Calculated properties

PET-MAD-S 1.6 (machine-learned potential) predicts that Cd2MgS2Se (space group I-4m2, no. 119) has a mean lattice thermal conductivity at 300 K of 7.404 W/(m K), a lattice thermal conductivity across the c axis at 300 K of 8.063 W/(m K) and a mean lattice thermal conductivity at 300 K with a single isotope of each element of 7.601 W/(m K).
DFT (LDA) predicts that the Zr-Ag-Al compound ZrAgAl2 (space group P4/mmm, no. 123) (at the lattice parameters of ZrCuAl2) has a density of states within about 0.2 eV of the Fermi level of 0.383 states/eV per atom and a mean Fermi velocity of 5.836 10⁵ m/s.